First-principles data

* stannite Cu2ZnSiTe4: derived from r2SCAN and from AFQMC on cohesion (with the RPA's size correction) cohesive energy density (CED) by auxiliary-field QMC 0.1177 eV/Å³
* wurtzite-derived Mg2PN3: derived from r2SCAN and from AFQMC on cohesion (with the RPA's size correction) cohesive energy density (CED) by auxiliary-field QMC 0.4316 eV/Å³